| Compound | Symmetry | System | Theory | Result |
|---|---|---|---|---|
| NiTi2Zn5 | I4/mmm | - | DFT-r2SCAN | density of states within about 0.2 eV of the Fermi level 0.658 states/eV per atom; shear modulus (Hill average) 49.09 GPa; Young's modulus (Hill average) 130.2 GPa; elastic constant C11 174.3 GPa; elastic constant C12 82.08 GPa; elastic constant C13 114.0 GPa |
| Cu5Pt3 | Cmmm | neutral v_Pt center (next to 10 Cu and 2 Pt), 32-atom cell | DFT-HSE06 | density of states within about 0.4 eV of the Fermi level 0.345 states/eV per atom |
| Pt3S2Se3Te | Cm | 2D sheet, 2 layers | rVV10 | cleavage energy 0.5 J/m² |
| Ag2SrTe2 | P-3m1 | (11-20) surface, 9.3 Å film | DFT-HSE06 | calculated smallest direct gap 1.995 eV |